Ba3GeS4 [P4/mmm], constrained to the Ba3SnS4 lattice by BEEF-vdW -> theoretical lowest direct band-gap energy E_dir 1.474 eV
Mg2Ta2O7 [C2/m], -1.5% uniaxial strain along [100] by GAM -> theoretical lowest direct band-gap energy E_dir 4.205 eV
FeIn3 [P4_2/mnm] by HSEsol (remark: doubtful: a missing or small moment may come from starting with too little spin, or none) -> theoretical lowest direct band-gap energy E_dir 0.889 eV
CH3SiNO [Pnma] by HLE17 -> theoretical lowest direct band-gap energy E_dir 6.891 eV
F6MgSrZn [P312], +1% equibiaxial strain in (0001), other strain components zero by DSH -> theoretical lowest direct band-gap energy E_dir 11.88 eV
La4NiO8 [Cmmm], uniaxial strain ∥ [001]: +1%, transverse dimensions constant by DFT (LDA) -> theoretical lowest direct band-gap energy E_dir 0.609 eV
rutile-type nickel fluoride by PBEsol+SOC -> theoretical lowest direct band-gap energy E_dir 1.101 eV [lab value: band gap = 9.0 eV]
carbonyl sulfide (COS) [R3m], P = 6 GPa by r²SCAN+D3(BJ) -> theoretical lowest direct band-gap energy E_dir 4.441 eV
wurtzite indium antimonide [P6_3mc], sheared by +2.25% between the [11-20] and [0001] axes by DFT-r2SCAN (remark: doubtful: the gap is so narrow that the bands may be crossed or inverted) -> theoretical lowest direct band-gap energy E_dir 0.083 eV [lab value: unstrained InSb (ZnS type, F-43m): band gap = 0.17 eV (298 K)]
C6H14P4O4Te2 [P-1] by r²SCAN0 -> theoretical lowest direct band-gap energy E_dir 2.076 eV
C3H7SbO2 [P-1] by HSE06+D3 -> theoretical lowest direct band-gap energy E_dir 4.955 eV
B2Cu2S2SeTe [C2] by DFT-HSE06 -> theoretical lowest direct band-gap energy E_dir 2.185 eV